At the r²SCAN+rVV10 level, an orthorhombic CaTiO3(121) slab shows a surface energy σ of 1.39 J/m2.